| Crystal | System | Method | Result |
|---|---|---|---|
| vapor-phase conversion of Ru(C$_{6}$H$_{6}$) into RuH$_{2}$(C$_{6}$H$_{6}$) via H$_{2}$ oxidative addition | - | ωB97X-D3(BJ) (ωB97X-V for some structures) | transition-state entropy at 298 K and 1 bar (relative to the separated reactants, triplet path, step 2 of 2) -82.0 J/(mol K); zero-point contribution to the transition-state enthalpy (relative to the separated reactants, triplet path, step 2 of 2) 7.1 kJ/mol |
| addition WO$_{2}$Cl$_{2}$(g) + HCHO(g) → W(HCOO)(OH)Cl$_{2}$(g) | - | ωB97X-D3(BJ) | transition-state entropy at 298 K and 1 bar (relative to the separated reactants, singlet path, step 1 of 2) -166.7 J/(mol K); zero-point contribution to the transition-state enthalpy (relative to the separated reactants, singlet path, step 1 of 2) 8.6 kJ/mol |
| the gas-phase ligand exchange Rh(CH2CHCH2)(CO)2 + Si2H6 → RhH(CO)2 + CH2CHCH2SiH2SiH3 | - | ωB97X-D3(BJ) | transition-state entropy at 298 K and 1 bar (relative to the separated reactants, singlet path, step 2 of 2) -180.3 J/(mol K); zero-point contribution to the transition-state enthalpy (relative to the separated reactants, singlet path, step 2 of 2) 8.5 kJ/mol |
| the gas-phase reaction HfCl4 + SiH3OSiOSiH3 → Hf(SiCl(OSiH3)2)Cl3 | second reactant: a molecular model of a twofold Si, which is a silylene; surface modeled: silica | ωB97X-D3(BJ) | transition-state entropy at 298 K and 1 bar (relative to the separated reactants, singlet path, step 1 of 2) -168.4 J/(mol K); zero-point contribution to the transition-state enthalpy (relative to the separated reactants, singlet path, step 1 of 2) 3.2 kJ/mol |
| gas-phase reaction HfI4 + HOSiH2OSiH2OH → Hf(OSiH2OSiH2OH)I3 + HI | path: proton relay through the neighboring OH; second reactant: a molecular model of a pair of neighbouring silanols; surface modeled: silica | ωB97X-D3(BJ) | transition-state entropy at 298 K and 1 bar (relative to the separated reactants, singlet path, step 2 of 2) -190.3 J/(mol K); zero-point contribution to the transition-state enthalpy (relative to the separated reactants, singlet path, step 2 of 2) -9.9 kJ/mol |
| gas-phase oxidative addition Ru(cymene) + H2 → RuH2(cymene) | cymene: p-cymene | ωB97X-D3(BJ) (ωB97X-V for some structures) | transition-state entropy at 298 K and 1 bar (relative to the separated reactants, triplet path, step 2 of 2) -111.2 J/(mol K); zero-point contribution to the transition-state enthalpy (relative to the separated reactants, triplet path, step 2 of 2) 8.5 kJ/mol |
| gas-phase ligand exchange Pt(CH3)2(cod) + Si2H6 → PtH(CH3)(cod) + CH3SiH2SiH3 | cod: 1,5-cyclooctadiene | ωB97X-D3(BJ) | transition-state entropy at 298 K and 1 bar (relative to the separated reactants, singlet path, step 1 of 2) -186.4 J/(mol K); zero-point contribution to the transition-state enthalpy (relative to the separated reactants, singlet path, step 1 of 2) 9.0 kJ/mol |